Simulation summary

## La2CoGeO6 [P4/mmm]
PBEsol results
density of electronic states g(E) within roughly 0.2 eV on either side of the Fermi level: 0.270 states/eV per atom
spin polarization near the Fermi level: -69.62 %
largest local spin magnetic moment μ_spin: 1.327 Bohr magnetons